Computed values

(0001)-oriented α-Al2O3 with its surface hydroxylated to 15.3 bridging OH per nm², C atom (in C2H6AlO3; bonded to 2 H, O and Al) of the adsorbed product of the step O-AlMe2* + O3 → O-AlMe(CH2-OOOH)* (earlier: AlMe3 monomer binds at O-H and loses Me as CH4), areal coverage of 0.73 per square nanometer by PBEsol ΔSCF on r²SCAN+rVV10 geometries (remark: its lab check passed, but had no case like this; the product may have lower forms) -> C 1s XPS peak position on a binding-energy scale zeroed at the adsorbate-free surface's vacuum level and calibrated with one measured line 288.93 eV
bare W(110), reaction [C8H20NSi]* + Hf(NMe2)4 → NMe2* + [C8H20NSi]Hf(NMe2)3* (Hf(NMe2)4 = tetrakis(dimethylamido)hafnium) at a full inhibitor layer of butyl(dimethylamino)dimethylsilane (bound by SiMe2(nBu)(NMe2) → SiC8H20N* + ½ H2; 2.0 per nm²), less one molecule per cell,, 1.48 nm² cell, gas at 10 Pa by transition-state theory on rev-vdW-DF2//r²SCAN+rVV10 (remark: not checked against measurements; an unconfirmed saddle; with estimated vibrations) -> log10 of the net rate per site in s⁻¹ at 150 °C, ignoring competing reactions -23.4, log10 of the net rate per site in s⁻¹ at 250 °C, ignoring competing reactions -20.3, log10 of the net rate per site in s⁻¹ at 350 °C, ignoring competing reactions -18.2
TiSi2 (space group Fddd), Pd migration by the vacancy mechanism, on Si's site, paired with a vacancy of Si, axes a < b < c, rich limits set by the pure elements or spontaneous vacancies, ignoring other compounds by PBEsol on r²SCAN geometries (remark: the same calculation in r2SCAN missed its lab check; an upper bound; diffusion in real samples may be far faster) -> activation energy for diffusion including vacancy formation in the titanium-rich limit 2.29 eV, activation energy for diffusion including vacancy formation in the silicon-rich limit 3.30 eV
amorphous Si3N4 film surface with NH2 and NH site densities of 4.3 and 4.3 nm⁻², respectively, reaction N-H* + RuCp2 → N-Ru(C5H5)* + CpH (RuCp2 = bis(cyclopentadienyl)ruthenium) at a full inhibitor layer of acetylacetone (enol) (bound by Hacac + NH2* → C5H7O2* + NH3; 3.4 per nm²), 1.16 nm² slab cell, gas phase at 10 Pa by transition-state theory on r²SCAN+rVV10 (remark: not checked against measurements; from a constrained structure, not a true saddle; its edge-sharing tetrahedra may be unusually reactive; one patch of a glass that a learned potential made; the slab has a lower form; with estimated vibrations) -> Arrhenius activation energy of the reaction from the adsorbed state at 250 °C 6.13 eV, log10 of the prefactor of the reaction from the adsorbed state in s⁻¹ at 250 °C 11.8, lg(k/s⁻¹) for the reaction starting from the adsorbed state, 250 °C -47.2, log10 of the reaction probability at 250 °C -58.5
the reaction SiHCH3* → CH3* + SiH* on Mo(110) by rev-vdW-DF2 -> transition-state C–Si bond length for the bond being broken 2.20 Å, ν‡ (magnitude of the imaginary frequency, fixed slab) 289 cm-1, net Bader charge of the adsorbate at the transition state -0.46 e, ZPE(TS) − ZPE(reactant state) -0.04 eV
Ti2Rh (space group I4/mmm, no. 139), (100)-oriented single crystal, current direction [010], completely diffuse boundary scattering at the surfaces by r²SCAN + a Boltzmann size-effect model (remark: not checked against measurements; its bulk resistivity comes from a calculation that missed its lab check) -> thin-film resistivity at 295 K and 5 nm thickness 27.2 μΩ-cm, thin-film resistivity at 295 K and 10 nm thickness 17.8 μΩ-cm, thin-film resistivity at 295 K and 20 nm thickness 12.8 μΩ-cm
gas-phase reaction SbHMe2 → SbMe2 + H by a collision-limit estimate on ωB97M(2)//PBE0-D3(BJ) (remark: not checked against measurements) -> upper bound on log10(k∞/s⁻¹) at 200 °C -14.4, upper bound on log10(k∞/s⁻¹) at 300 °C -9.0, upper bound on log10(k∞/s⁻¹) at 400 °C -5.3
gaseous RhCl(CO)2⁻, doublet, anion of: dicarbonylchlororhodium by ωB97X-D3(BJ) -> energy of zero-point vibrations 0.435 eV, minimum harmonic frequency ω_min 30 cm-1, highest harmonic frequency ω_max 2032 cm-1